[DFT-PBEsol] WGe [P-6m2]: elastic stiffness c13 = 205.3 GPa, elastic stiffness c33 = 367.2 GPa, elastic stiffness c44 = 203.0 GPa, Poisson's ratio (Hill) = 0.285, longitudinal sound velocity vl (polycrystalline) = 5.137 km s⁻¹, shear sound speed (polycrystalline) = 2.819 km s⁻¹
[DFT-PBEsol] YAlN2 [No. 156]: elastic stiffness c13 = 113.8 GPa, elastic stiffness c33 = 206.0 GPa, elastic stiffness c44 = 34.94 GPa, Poisson's ratio (Hill) = 0.360, longitudinal sound velocity vl (polycrystalline) = 6.777 km s⁻¹, shear sound speed (polycrystalline) = 3.165 km s⁻¹
[DFT-PBE] In2YAlN4 [No. 156]: elastic stiffness c13 = 88.99 GPa, elastic stiffness c33 = 212.4 GPa, elastic stiffness c44 = 31.56 GPa
[DFT (LDA)] In4Se3S [No. 156]: elastic stiffness c13 = 14.04 GPa, elastic stiffness c33 = 38.27 GPa, elastic stiffness c44 = 8.65 GPa
[PBE+D3(BJ)] Ca2Cl3Br [No. 156]: elastic stiffness c13 = 8.33 GPa, elastic stiffness c33 = 17.45 GPa, elastic stiffness c44 = 5.22 GPa
[DFT-PBEsol] B1 cadmium oxide: elastic stiffness c13 = 114.6 GPa, elastic stiffness c33 = 206.7 GPa, elastic stiffness c44 = 49.44 GPa
[DFT-PBEsol] TiVC2 [No. 123]: elastic stiffness c13 = 127.4 GPa, elastic stiffness c33 = 638.4 GPa, elastic stiffness c44 = 193.0 GPa, Poisson's ratio (Hill) = 0.209, longitudinal sound velocity vl (polycrystalline) = 10.28 km s⁻¹, shear sound speed (polycrystalline) = 6.232 km s⁻¹
[DFT-PBE] epsilon-iron: elastic stiffness c13 = 145.8 GPa, elastic stiffness c33 = 608.4 GPa, elastic stiffness c44 = 173.8 GPa
[DFT (LDA)] Zn2AsI [No. 160]: elastic stiffness c13 = 14.67 GPa, elastic stiffness c33 = 55.80 GPa, elastic stiffness c44 = 8.96 GPa
[DFT-PBEsol] ScZnInO4 [No. 160]: elastic stiffness c13 = 95.66 GPa, elastic stiffness c33 = 227.2 GPa, elastic stiffness c44 = 52.19 GPa, Poisson's ratio (Hill) = 0.346, longitudinal sound velocity vl (polycrystalline) = 6.463 km s⁻¹, shear sound speed (polycrystalline) = 3.136 km s⁻¹
[DFT-PBEsol] Cd4Zn2S3Se3 [P3m1]: elastic stiffness c13 = 42.32 GPa, elastic stiffness c33 = 107.4 GPa, elastic stiffness c44 = 16.53 GPa, Poisson's ratio (Hill) = 0.355, longitudinal sound velocity vl (polycrystalline) = 4.058 km s⁻¹, shear sound speed (polycrystalline) = 1.925 km s⁻¹
[DFT-PBEsol] Mg4Ta2S9 [No. 165]: elastic stiffness c13 = 48.28 GPa, elastic stiffness c33 = 128.2 GPa, elastic stiffness c44 = 7.84 GPa, Poisson's ratio (Hill) = 0.395, longitudinal sound velocity vl (polycrystalline) = 4.804 km s⁻¹, shear sound speed (polycrystalline) = 2.005 km s⁻¹